Simulation summary

PBEsol predicts that RuCo5 (Amm2) (-1.5% biaxial strain in the (100) plane) (remark: doubtful) has a strain energy per atom of 8.730 meV per atom.